r2SCAN+rVV10 gives a Fe-for-Co substitution (next to 6 Co, 2 Pd and 4 Pt) in tetragonal Co$_{5}$Pt$_{2}$Pd (I4/mmm, no. 139) (on 1 of 20 sublattice sites) (remark: doubtful: the cells may differ in a second way, such as a distortion that only some of them made, so their differences needn't come from the stated change) a total spin magnetic moment of the cell of 45.78 μ_B.
SOGGA gives a neutral Sr vacancy in cubic FrSrF$_{3}$ (Pm$\bar{3}$m, no. 221) (35 atoms/cell) a total spin magnetic moment of the cell of 2 μ_B and a largest single-site spin moment (m$_{max}$) of 0.198 μ_B.
TM predicts that a S-for-Br substitution in triclinic PdSe$_{6}$Br$_{2}$ (P$\bar{1}$, no. 2) (on 1 of 6 sublattice sites) has a total spin magnetic moment of the cell of 1 μ_B and a largest single-site spin moment (m$_{max}$) of 0.270 μ_B.
PBEsol+U gives a Cu-for-Mg substitution in wolframite-type MgWO$_{4}$ (P2/c, no. 13) (doped with 12.5% copper) a total spin magnetic moment of the cell of 0.999 μ_B and a largest single-site spin moment (m$_{max}$) of 0.711 μ_B.
PBEsol predicts that a Ga-for-Si substitution in cubic SiC$_{2}$N$_{4}$ (Pn$\bar{3}$m, no. 224) (on 1 of 8 sublattice sites) has a total spin magnetic moment of the cell of 0.962 μ_B and a largest single-site spin moment (m$_{max}$) of 0.033 μ_B.
PBEsol predicts that a Mg-for-Sc substitution in orthorhombic LaLuSc$_{2}$O$_{6}$ (Imm2, no. 44) (on 1 of 6 sublattice sites) (remark: doubtful: the moment doesn't fit the electron count, so bands are partly filled on this k-mesh) has a total spin magnetic moment of the cell of 0.706 μ_B and a largest single-site spin moment (m$_{max}$) of 0.138 μ_B.
r2SCAN predicts that a neutral Hg vacancy (site 1 of 2) in HgZn2Te3 (Cm) (36-atom cell) (remark: doubtful) has a total spin magnetic moment of the cell of 0.109 μ_B and a largest single-site spin moment (m$_{max}$) of 0.034 μ_B.
HSE06 predicts that a Br-for-Te substitution (next to 1 V and 2 Zr) in a sheet of ZrVTe$_{4}$ (on 1 of 24 sublattice sites) (remark: doubtful) has a total spin magnetic moment of the cell of 10.48 μ_B.